| crystal | symmetry | system | theory | remark | result |
|---|---|---|---|---|---|
| HfGeO4 | P21/c, #14 | - | DFT-r2SCAN | - | ΔEf -2.8 eV per atom |
| InGa5Al2P2As6 | Fmm2 | -3% biaxial strain in the (001) plane | AK13 | - | computed direct gap Eg,dir 1.820 eV |
| SrO6Br2 | C2/c, #15 | - | PBE0 | - | computed band gap 6.8 eV |
| CoPd6Al | P4/mmm, #123 | - | PET-OMat-S (machine-learned potential) | not the ground state | volume per atom 15 Å^3/atom |
| Cd2ZnSSe2 | Cmc21, #36 | - | DFT-r2SCAN | - | electron effective mass 0.13 m0 |
| KAlSe2O8 | P-3m1, #164 | external pressure of 8 GPa | DFT-r2SCAN | - | median photon energy hν for optical transitions 11.69 eV |
| TaCo6Ti5 | Cmmm, #65 | external pressure of 20 GPa | DFT-r2SCAN | - | electronic density of states near the Fermi level (within about 0.4 eV) 0.657 states/eV per atom; spin polarization near the Fermi level 34.31 %; max. atomic spin moment ms 1.123 μB |
| Ga2Al4P3Sb3 | P-4m2, #115 | - | DFT-HSE06 | - | volume per atom 25 Å^3/atom |
| In2ScPd3 | P4/mmm, #123 | - | BLYP | doubtful: it includes the strain energy of another functional's geometry | ΔEf -0.5 eV per atom |
| MnNi5Fe2 | I4/mmm | -3% biaxial strain in the (001) plane | DFT-PBEsol | - | electronic density of states near the Fermi level (within about 0.2 eV) 0.963 states/eV per atom; spin polarization near the Fermi level -8.69 %; max. atomic spin moment ms 3.052 μB; mean in-plane stress (negative in compression) -9.390 GPa |
| HgMg2S3 | P3m1, #156 | at the lattice parameters of PbMg2S3 | DFT-HSE06 | - | computed direct gap Eg,dir 1.630 eV |
| SrLi4P2 | Cmmm, #65 | - | rev-vdW-DF2 | - | ΔEf -0.7 eV per atom |
| Sr2ZrPt3Sb4 | P-4m2 | -2.4% biaxial strain in the (001) plane | DFT-r2SCAN | - | cell parameter a 4.503 Å; lattice parameter c 11.78 Å; mass density 9.306 g/cm^3; avg. NN distance rNN 2.864 Å; shortest bond length from Pt to its first coordination sphere 2.672 Å; d_max from Pt to its first coordination shell 2.829 Å |
| TiMoTaC3 | P3m1, #156 | external pressure of 8 GPa | DFT-r2SCAN | - | dilatation ΔV/V -2.417 % |
| Na2ScSbS4 | P2/m, #10 | - | DFT-PBEsol | - | elastic-constant Debye temperature TD 368.4 K |
| Cs2GeCl3Br | I4mm, #107 | - | DFT (LDA) | - | harmonic mean of the directional hole effective masses 0.170 m0 |
| SrCaNb2O6 | P4/mmm, #123 | - | DFT-PBEsol | - | volume per atom 13 Å^3/atom |
| CuGe2SeTe2 | Imm2 | - | DFT (LDA) | doubtful: it includes the strain energy of another functional's geometry | ΔEf 0.0 eV per atom |
| Zr2Ga3 | Cmcm, #63 | - | DFT-r2SCAN | doubtful: it includes the strain energy of another functional's geometry | ΔEf -0.6 eV per atom |
| FeCuSbAsO6 | R3, #146 | - | DFT-PBEsol | - | volume per atom 12 Å^3/atom |
| PbSn2Se3 | Immm, #71 | +0.75% (001) biaxial strain | DFT-HSE06 | - | volume per atom 28 Å^3/atom |
| Sr2HfNiO6 | P4/mmm, #123 | -1.5% (110) biaxial strain | DFT-r2SCAN | - | max. atomic spin moment ms 0.609 μB; strain energy per atom 6.071 meV atom⁻¹; mean in-plane stress (negative in compression) -5.118 GPa |
| PtZn3 | I4/mmm, #139 | - | DFT-PBEsol | - | B0 154 GPa |
| Ba2Cr4As4N | Pmmm, #47 | opposite spins on successive (100) layers | DFT-HSE06 | - | electronic density of states near the Fermi level (within about 0.4 eV) 0.140 states/eV per atom; spin polarization near the Fermi level -39.69 %; max. atomic spin moment ms 3.580 μB |
| Fr2HfF6 | P-3m1 | - | DFT-PBEsol | doubtful | harmonic mean of the directional hole effective masses 4.665 m0 |
| GaAl4P2As3 | R3m, #160 | - | DFT-HSE06 | - | volume per atom 22 Å^3/atom |
| HfMoSi3C5 | P3m1, #156 | - | PET-MAD-S 1.6 (machine-learned potential) | - | ΔEf -0.1 eV per atom |
| Ta3V3In2 | I4mm, #107 | - | DFT-r2SCAN | - | ΔEf 0.0 eV per atom |
| LiIn2BiSe2 | I-4m2 | - | r2SCAN+SOC | - | ΔEf -0.7 eV per atom |
| Li2NiBr5 | Cm, #8 | - | vdW-DF-cx | - | max. atomic spin moment ms 0.268 μB |
| CuGaTi2O6 | R3, #146 | -3.6% (10-10) biaxial strain, out-of-plane dimension fixed | mBJ | - | computed band gap 0.9 eV |
| TiCu2Ga5 | I4/mmm, #139 | - | PET-OMAD-S (machine-learned potential) | - | volume per atom 14 Å^3/atom |